First-principles data

Compound  Space group  Case  Theory  Remark  Electron work function [eV]
MnNi4Ge  -  (100) film, about 11 Å thick (on the ordered crystal's own axes), with Au for the outermost Ni  GGA-PBEsol  -  5.11
(101̄0) BaCu₂Al surface  R3̄m  6.2 Å film  r²SCAN  -  2.95
(110) LaYRuPd surface  F4̄3m  7.4 Å film  GGA-PBEsol  -  3.40
La2YRhPd2Sn3  -  (010) film, about 13 Å thick ({10-10} on the underlying hexagonal axes)  HISS  -  2.66
(101̄0) TaMnGe surface  P6̄2m  16.7 Å film  GGA-PBEsol  -  4.34
(001) RhSn₄ surface  I4₁/acd  17.4 Å film  r²SCAN  -  4.43
FePt3Ga  C2/c  (100) surface, 8.7 Å film  HSE  -  4.95
(110) V₃W₅ surface  P4/mmm  8.7 Å film  HISS  -  4.99
(101̄1) Pd₂AuSn₄ surface  R3̄m  11.2 Å film  WC  -  4.35
(101̄0) CaCu₂Si surface  P6₃/mmc  3.5 Å film  HSE  doubtful  3.12
(101̄0) Sr₂Au₃Al₆ surface  P6̄2m  13.7 Å film  GGA-PBEsol  -  3.29
Rh3Zn2Sb  P-3m1  (11-20) surface, 6.5 Å film  r2SCAN+SOC  -  4.75